Simulation summary

wurtzite AlN (P6$_3$mc, no. 186), Co incorporated on the Al sublattice, isotropic average, -1 charge state, 3 unpaired spins, electron-phonon scattering not included; r²SCAN + T-matrix and Boltzmann transport (remark: this method missed its lab check on dopants that give free carriers; the defect's scattering is probably a little low; leaves out scattering by the defect's spin or reorientation); 300 K lattice thermal conductivity at a defect density of 1E17 cm-3: 344 W/m·K; phonon heat conductivity for 1 × 10¹⁸ defects per cubic centimetre at 300 K: 336 W/m·K; κ$_{ph}$ (T = 300 K, n$_{def}$ = 1 × 10¹⁹ cm⁻³): 289 W/m·K; lattice heat conductivity for 1 × 10²⁰ defects per cubic centimetre at 300 K: 168 W/m·K; phononic thermal conductivity at 300 K with 1 × 10²¹ defects per cubic centimetre: 64.8 W/m·K
4H-SiC, Zr incorporated on the Si sublattice, 4H structure, quasi-cubic Si site, q = 0, isotropic average; PBEsol (partly with r²SCAN force constants) + T-matrix and Boltzmann transport (remark: the same calculation in r2SCAN missed its lab check; rough, as it's largely extrapolated to long waves; from a small supercell, whose images affect the defect strongly); phononic thermal conductivity at 300 K with 1 × 10²¹ defects per cubic centimetre: 56.6 W/m·K
beta-Ga$_2$O$_3$, Ge incorporated on the Ga sublattice, orientational average, q = +1 defects at 1x10^20 cm^-3 on fourfold (tetrahedral) Ga sites, ignoring scattering from mobile carriers; PBEsol (partly with r²SCAN force constants) + T-matrix and Boltzmann transport (remark: the same calculation in r2SCAN missed its lab check on dopants that give free carriers; the defect's scattering is probably a little low); lattice thermal conductivity at 300 K with defect scattering from force-constant changes only: 16.5 W/m·K
bixbyite In2O3 (Ia-3), Ga on In's site, S6-symmetric In site, neutral; r²SCAN + T-matrix and Boltzmann transport (remark: this method missed its lab check); 300 K lattice thermal conductivity at a defect density of 1E17 cm-3: 13.4 W/m·K; phonon heat conductivity for 1 × 10¹⁸ defects per cubic centimetre at 300 K: 13.4 W/m·K; κ$_{ph}$ (T = 300 K, n$_{def}$ = 1 × 10¹⁹ cm⁻³): 13.4 W/m·K; lattice heat conductivity for 1 × 10²⁰ defects per cubic centimetre at 300 K: 13.0 W/m·K; phononic thermal conductivity at 300 K with 1 × 10²¹ defects per cubic centimetre: 11.0 W/m·K